Simulation summary

crystal; symmetry; case; theory; result
Sn2Ge3C(11-20); #156; 7.9 Å thick; MGGAC; electron affinity χ 4.47 eV
MgCd2O3(010); #9; 10.4 Å thick; HISS; calculated band gap 3.11 eV